Calculated properties

A Zn atom (bonded to 4 O; to 5 O without the defect; 2.57 Å from the defect) at an O vacancy (charge 0; the missing O was bonded to 2 In and 2 Zn; nearest metals Zn at 1.7 Å, In at 1.9 Å, In at 2.1 Å, Zn at 2.6 Å and Zn at 3.2 Å) in non-crystalline InGaZnO₄ formed by cooling at 270 kelvin per picosecond was studied in DFT (r2SCAN) (remark: such values missed their lab check; a learned potential made the glass), where its ⁶⁷Zn quadrupole coupling constant (C_Q) equals -15.4 MHz and its quadrupolar asymmetry parameter ηQ equals 0.82.